DFT results

formula  case  method  remark  result
Si28B6P4O75 model of BPSG with three B and two P for every 14 Si  one CH4 molecule, at rest in the lowest-energy site of one cell, centered 2.93 Å from the nearest atom of the pristine glass, shortest contact H–O 2.55 Å  r²SCAN+rVV10  the glass is a bond-switching model  highest harmonic frequency from the guest-only partial Hessian 3170 cm^-1; 2nd largest harmonic wavenumber of the guest species with the host immobilized 3140 cm^-1; 3rd highest harmonic frequency of the guest (host atoms fixed) 3120 cm^-1; 4th highest harmonic vibrational wavenumber of the guest in the rigid glass 3020 cm^-1; 5th highest harmonic vibrational wavenumber of the guest in the rigid glass 1550 cm^-1; 6th highest harmonic vibrational wavenumber of the guest in the rigid glass 1540 cm^-1
a-Si:H supercell of composition H12Si108 (hydrogen atomic fraction 10%)  one CO2 molecule, at rest in the lowest-energy site of one cell, centered 2.36 Å from the nearest atom of the pristine glass, shortest contact O–H 2.32 Å  r²SCAN+rVV10  a learned potential made the glass; for the intact gas, which may also react with the glass  7th highest harmonic vibrational wavenumber of the guest in the rigid glass 90 cm^-1; 8th highest harmonic vibrational wavenumber of the guest in the rigid glass 70 cm^-1; 9th highest harmonic vibrational wavenumber of the guest in the rigid glass 50 cm^-1
a-SiOCN containing 11 at.% H (Si40O40N18C10H14 cell)  one NH3 molecule, transition state at the bottleneck of one cell, ring of 10 Si, 3 N and 7 O atoms, centered 2.12 Å from the nearest atom of the unperturbed glass, shortest contact H–H 1.96 Å  r²SCAN+rVV10  the glass is a bond-switching model  highest harmonic frequency from the guest-only partial Hessian 3620 cm^-1; 2nd largest harmonic wavenumber of the guest species with the host immobilized 3590 cm^-1; 3rd highest harmonic frequency of the guest (host atoms fixed) 3470 cm^-1; 4th highest harmonic vibrational wavenumber of the guest in the rigid glass 1640 cm^-1; 5th highest harmonic vibrational wavenumber of the guest in the rigid glass 1620 cm^-1; 6th highest harmonic vibrational wavenumber of the guest in the rigid glass 1080 cm^-1
amorphous Si40C44H60 (SiC:H, [H] = 42 at.%)  one H2O molecule, transition-state geometry, bottleneck of one simulation cell, centered 1.56 Å from the nearest atom of the unperturbed host, shortest guest–host contact 1.37 Å (H···H)  r²SCAN+rVV10  the glass is a bond-switching model  7th highest harmonic vibrational wavenumber of the guest in the rigid glass 330 cm^-1; 8th highest harmonic vibrational wavenumber of the guest in the rigid glass 240 cm^-1
amorphous SiOC (9 at.% C, no H, modeled as Si42C10O64)  one Ne atom, transition state at the bottleneck of one cell, in a ring of 14 Si, 1 C and 13 O atoms, centered 2.97 Å from the nearest atom of the unperturbed glass, shortest contact Ne–O 2.97 Å  r²SCAN+rVV10  the glass is a bond-switching model; the top is approximate, as no saddle converged  highest harmonic frequency from the guest-only partial Hessian 60 cm^-1; 2nd largest harmonic wavenumber of the guest species with the host immobilized 30 cm^-1
AlN in non-crystalline form  one N2 molecule, at rest in the lowest-energy site of one cell, centered 2.49 Å from the nearest atom of the pristine glass, shortest contact N–Al 2.07 Å  r²SCAN+rVV10  a learned potential made the glass; for the intact gas, which may also react with the glass; the gas is partly an ion, which semilocal DFT favours  highest harmonic frequency from the guest-only partial Hessian 2320 cm^-1; 2nd largest harmonic wavenumber of the guest species with the host immobilized 340 cm^-1; 3rd highest harmonic frequency of the guest (host atoms fixed) 290 cm^-1; 4th highest harmonic vibrational wavenumber of the guest in the rigid glass 250 cm^-1; 5th highest harmonic vibrational wavenumber of the guest in the rigid glass 230 cm^-1; 6th highest harmonic vibrational wavenumber of the guest in the rigid glass 160 cm^-1
amorphous SiBCN with 8% H (modelled as Si28B24N54C8H10)  one NH3 molecule, at one cell's lowest site, centred 1.88 Å from the nearest atom of the undisturbed glass, closest contact N to B 1.57 Å, at rest  r²SCAN+rVV10  the glass is a bond-switching model; for the intact gas, which may also react with the glass  7th highest harmonic vibrational wavenumber of the guest in the rigid glass 1000 cm^-1; 8th highest harmonic vibrational wavenumber of the guest in the rigid glass 880 cm^-1; 9th highest harmonic vibrational wavenumber of the guest in the rigid glass 620 cm^-1; 10th highest harmonic vibrational wavenumber of the guest in the rigid glass 360 cm^-1; 11th highest harmonic vibrational wavenumber of the guest in the rigid glass 310 cm^-1; 12th highest harmonic vibrational wavenumber of the guest in the rigid glass 280 cm^-1
low-k organosilicate glass (SiCOH) with a 1:1 CH3:Si ratio (Si22C22O33H66 supercell)  one CO molecule, at rest in the lowest-energy site of one cell, centered 1 Å from the nearest atom of the pristine glass, shortest contact O–H 2.65 Å  r²SCAN+rVV10  the glass is a bond-switching model  highest harmonic frequency from the guest-only partial Hessian 2180 cm^-1; 2nd largest harmonic wavenumber of the guest species with the host immobilized 150 cm^-1; 3rd highest harmonic frequency of the guest (host atoms fixed) 100 cm^-1; 4th highest harmonic vibrational wavenumber of the guest in the rigid glass 90 cm^-1; 5th highest harmonic vibrational wavenumber of the guest in the rigid glass 80 cm^-1; 6th highest harmonic vibrational wavenumber of the guest in the rigid glass 70 cm^-1
Si36N22C28H54 model of a-SiCN:H at 39 at% H  one N2 molecule, at the top of the barrier in one periodic cell's bottleneck, closest contact 2.09 Å between N of the gas and H of the glass, opening centred 2.04 Å from the nearest atom of the undisturbed structure  r²SCAN+rVV10  the glass is a bond-switching model; the top is approximate, as no saddle converged  highest harmonic frequency from the guest-only partial Hessian 2470 cm^-1; 2nd largest harmonic wavenumber of the guest species with the host immobilized 220 cm^-1; 3rd highest harmonic frequency of the guest (host atoms fixed) 220 cm^-1; 4th highest harmonic vibrational wavenumber of the guest in the rigid glass 180 cm^-1; 5th highest harmonic vibrational wavenumber of the guest in the rigid glass 140 cm^-1
amorphous SiO2  one He atom, at one cell's bottleneck, in a ring of 9 Si and 9 O atoms, centred 2.24 Å from the nearest atom of the undisturbed glass, closest contact He to O 2.34 Å, at the transition state  r²SCAN+rVV10  a learned potential made the glass  highest harmonic frequency from the guest-only partial Hessian 450 cm^-1; 2nd largest harmonic wavenumber of the guest species with the host immobilized 210 cm^-1
amorphous organosilicate dielectric (SiCOH) averaging 0.33 methyl groups per silicon atom (simulated as Si30C10O55H30)  one NH3 molecule, at one cell's bottleneck, in a ring of 13 Si and 13 O atoms, centred 1.11 Å from the nearest atom of the undisturbed glass, closest contact H to H 2.08 Å, at the transition state  r²SCAN+rVV10  the glass is a bond-switching model; a lower path may be missing; the top is approximate, as no saddle converged  7th highest harmonic vibrational wavenumber of the guest in the rigid glass 360 cm^-1; 8th highest harmonic vibrational wavenumber of the guest in the rigid glass 320 cm^-1; 9th highest harmonic vibrational wavenumber of the guest in the rigid glass 210 cm^-1; 10th highest harmonic vibrational wavenumber of the guest in the rigid glass 180 cm^-1; 11th highest harmonic vibrational wavenumber of the guest in the rigid glass 140 cm^-1
porous organosilicate glass (SiCOH) with two methyl groups to three Si (modelled as Si27C18O45H54)  one Xe atom, at one cell's bottleneck, centred 2.52 Å from the nearest atom of the undisturbed glass, closest contact Xe to H 3.04 Å, at the transition state  r²SCAN+rVV10  the glass is a bond-switching model; the top is approximate, as no saddle converged  highest harmonic frequency from the guest-only partial Hessian 40 cm^-1; 2nd largest harmonic wavenumber of the guest species with the host immobilized 40 cm^-1